First-principles data

Task: estimate the r2SCAN+rVV10+SOC result for SnBeSeTe in P63mc.
Answer: calculated smallest direct gap 1.997 eV